Simulation summary

We ran revTPSS on HfTiNbMn3 (I4/mmm) and found that its net magnetic moment μ is 0.2 μB/atom.
We ran rigid-ion Morse (force field) on Mg3CaGe8O20 (Pm, #6) and found that its highest Γ-point phonon frequency of the simulation cell is 950.3 cm⁻¹ and its mixing enthalpy with respect to Pbam CaGe2O5 and Pbam MgGe2O5 is 2.666 meV per atom.
We ran hybrid DFT (HSE06) on the (10-10) surface plane of Al3NiNb2 (P63/mmc, #194) (8.9 Å thick layer) and found that its DOS within ~0.2 eV of EF is 0.422 states/eV per atom.
We ran DFT (r2SCAN) on the (010) surface plane of TiZrTe3 (P21/m, #11) (7.6 Å thick layer) and found that its EA is 4.6 eV.
When CdMg2CaTeSe3 (Immm, #71) is calculated with hybrid DFT (HSE06), the calculated Eg is 1.5 eV.
We ran DFT (PBEsol) on a neutral Cu vacancy in CuSn2GaO4 (C2/m) (32-atom cell, from the pure elements) and found that its defect formation enthalpy ΔHf is 0.9 eV.
We ran DFT (r2SCAN) on Ga6Ni4Ba (P-6m2, #187) and found that its unit-cell parameter a is 7.043 Å and its cell length c is 4.008 Å.
We ran HSEsol on NiCoCuS4 (Imma, #74) and found that its DOS within ~0.4 eV of EF is 0.138 states/eV per atom.
We ran GW (G0W0 from PBE) on Be substituting for Mg in MgHg2Te3 (Imm2) (1 in 5) and found that its calculated width of the largest electronic gap close to EF is 0.606 eV and its calculated gap between the highest occupied and lowest unoccupied levels is 0.606 eV.
When BiSnAg (I4mm, #107) is calculated with DFT (PBEsol), the mean atomic volume is 24 Å^3/atom.
When the (10-10) surface plane of VHf6As2 (P-62m, #189) (6.4 Å thick layer) is calculated with DFT (PBEsol), the surface formation energy is 1.8 J m⁻².
When MgCdS2 (Cm) is calculated with hybrid DFT (HSE06), the calculated Eg is 3.2 eV.
We ran hybrid DFT (HSE06) on a neutral As vacancy (site 4 of 4) in In5Ga3P3As5 (Pmm2) (32-atom cell, from the pure elements) (remark: doubtful: it includes the strain energy of another functional's geometry) and found that its defect formation enthalpy ΔHf is 3.0 eV.
We ran PBEsol+SOC on Mn_Ag (site 1 of 3) in NbTaAg6Te8 (P-4m2, #115) (on 1 of 12 sublattice sites) and found that its M_tot per cell is 3.998 Bohr magnetons, its maximum spin magnetic moment on a single atom is 3.678 Bohr magnetons and its maximum absolute m_orb over all atomic sites is 0.014 Bohr magnetons.
When the (10-10) surface plane of Al2W3Ti3 (R32, #155) (6.1 Å thick layer) is calculated with optB88-vdW, the work function Φ is 4.2 eV.
We ran r2SCAN+SOC on the (100) surface plane of Cu2YSi2 (I4/mmm, #139) (5.9 Å thick layer) and found that its surface formation energy is 1.8 J m⁻².
We ran hybrid DFT (HSE06) on the (100) surface plane of Ba2CdAsBi (Cmc21, #36) (4.7 Å thick layer) and found that its EA is 1.5 eV.
We ran WC on neutral v_Pd in PdRuV6 (Pm-3, #200) (32 atoms/cell) and found that its DOS within ~0.4 eV of EF is 1.081 states/eV per atom.
When Sc2SbBi (Pbcm, #57) is calculated with DFT (r2SCAN), the formation energy from the elements is -1.0 eV/atom.
We ran hybrid DFT (HSE06) on the (0001) surface plane of Mo2W2Ta (R-3m, #166) (4.6 Å thick layer) and found that its DOS within ~0.2 eV of EF is 0.929 states/eV per atom.
When the (11-20) surface plane of BiLaCa2O6 (R-3, #148) (9.0 Å thick layer) is calculated with SOGGA, the EA is 3.7 eV.
When Ga3PtZr4 (P4/mmm, #123) is calculated with DFT (PBEsol), the mean atomic volume is 18 Å^3/atom.
When neutral B_i in InZnSc6 (P4/mmm, #123) (32 atoms/cell) is calculated with DFT (PBEsol) (remark: doubtful: the cell, or its vacuum, may be too small for this result), the DOS within ~0.4 eV of EF is 1.256 states/eV per atom.
When the (010) surface of KCl2 (C2/m) (4.3 Å film) is calculated with hybrid DFT (HSE06), the calculated smallest direct gap is 4.298 eV.
When Bi3As5Te6 (Pm, #6) is calculated with PET-OMat-S+D3(BJ) (machine-learned potential), the mean atomic volume is 28 Å^3/atom.
When the (110) surface plane of AlAg2 (C2/c, #15) (8.2 Å thick layer) is calculated with TM (remark: doubtful: it includes the strain energy of another functional's geometry), the surface formation energy is 1.4 J m⁻².
We ran hybrid DFT (HSE06) on the (110) surface plane of VTiO4 (Pmma, #51) (5.3 Å thick layer) and found that its net magnetic moment μ is 0.2 μB/atom.
We ran DFT (PBEsol) on Pt_Fe (15-fold site) in Fe5Si3 (P63/mcm, #193) (on 1 of 20 sublattice sites) and found that its DOS within ~0.4 eV of EF is 0.836 states/eV per atom, its spin polarisation of the electronic states near the Fermi level is -35.99 %, its M_tot per cell is 28.04 Bohr magnetons and its maximum spin magnetic moment on a single atom is 1.818 Bohr magnetons.
When As_Sb (site 2 of 3) in AuPd3La2Sb4 (C222, #21) (on 1 of 12 sublattice sites) is calculated with DFT (r2SCAN), the cell length c is 10.37 Å, the average distance from the dopant site to its 4 nearest neighbors is 2.558 Å and the volume change per atom is -1.141 %.
When neutral Ar_i in ZrRb2Br6 (I4/m, #87) (36 atoms/cell) is calculated with HLE17, the calculated width of the largest electronic gap close to EF is 2.907 eV and the calculated gap between the highest occupied and lowest unoccupied levels is 2.907 eV.
We ran r2SCAN+rVV10 on MnLiCl3 (R-3, #148) and found that its S-wave velocity of the polycrystalline material is 2.453 km s⁻¹ and its elastic Debye temperature θD is 300.4 K.
When a neutral Sc vacancy in Sc2ZrS3 (P63/mmc) (36-atom cell) is calculated with DFT (r2SCAN), the mean outward relaxation of the nearest neighbours around the defect is -0.018 Å and the maximum atomic displacement in the host lattice is 0.072 Å.